Calculated properties

Within r2SCAN+rVV10, the band of the torsion of CH3 bonded to C (mixed with the skeletal bend at Ga bonded to two C and two O; one mode per cell) at the reacting site after the step O-H* + GaEt3 → O-GaEt2* + C2H6 on hydroxylated monoclinic HfO2(-111), with 2.3 terminal OH and 2.3 bridging OH per nm² (1.3 nm² cell) (remark: the product may have lower forms) is found to have a relative contribution of the named vibration to the band of 66 %.
Substitutional manganese on the silicon site (MnSi) in sinoite (Si2N2O) (charge 0, spin 3/2, about C1 symmetry, nucleus: Si with 1 O at 1.62 Å and 3 N at 1.70 to 1.73 Å, 3.02 Å from the atom with the most spin) was studied in PBEsol on HSE06 geometries, where its site spin magnetisation (Voronoi-cell integration) equals 0.017 electrons.
Within LAK on r2SCAN geometries, an O atom (bonded to 3 Ga; 2.48 Å from the defect) at an O vacancy (charge 0; the missing O was bonded to 2 In and 1 Ga; nearest metals Ga at 1.5 Å, In at 2.4 Å, In at 2.5 Å, Zn at 2.9 Å and Ga at 2.9 Å) in amorphous mixed oxide of indium, gallium and zinc in the atomic proportions 2:3:1 (remark: such values missed their lab check; a learned potential made the glass) is found to have an electric quadrupole coupling constant C_Q of the O-17 nucleus of 5.71 MHz.
Substitutional cadmium on the germanium site (CdGe) in rutile GeO2 (P42/mnm, #136) (net spin 2 μB at charge 0 and 1 μB at charge -1) was studied in HISS (remark: such values missed their lab check), where its PL FWHM (0 K, electron capture, initial charge 0) equals 0.58 eV.